Computed values

Compound & Space group & System & Method & Remark & Result \\
\hline
BaYNO & Pca2$_{1}$ & (100) facet, 7.1 Å film & PBEsol & - & conduction band minimum below the vacuum level 1.5 eV \\
NbAu$_{2}$Ag & P4/mmm & (110) facet, 6.1 Å film & r²SCAN & - & average DOS within approximately ±0.2 eV of the Fermi level 0.616 states/eV per atom \\
Ti$_{3}$Al$_{7}$ & P$\bar{1}$ & point defect Sn$_\text{Al}$ (site 3 of 4), 1 in 21 & OFR2 & doubtful: it includes the strain energy of another functional's geometry & substitution energy E$_{sub}$ 0.8 eV \\
YScCS & R3m & - & PBEsol & - & lowest Γ-point phonon frequency excluding acoustic modes (imaginary reported as negative) 171.2 1/cm \\
GeSe$_{2}$ & Fdd2 & point defect W$_\text{Ge}$ (site 1 of 2), 1 in 12 & HSE06 & - & calculated HOMO-LUMO energy gap ΔE$_{HL}$ 1.141 eV \\
YZrPSe & R3m & point defect V$_\text{Y}^{×}$, 28-atom cell & r²SCAN & - & mean radial shift ⟨Δr⟩ of the defect's first neighbours (negative if inward) 0.012 Å; maximum change in position of a host atom 0.063 Å \\
LaCoAl & Pbcm & (100) facet, 16.7 Å film & HSE06 & - & WF 2.2 eV \\
BeHg$_{4}$Te$_{5}$ & I$\bar{4}$ & - & r²SCAN & - & mean atomic volume 32 A^3/atom \\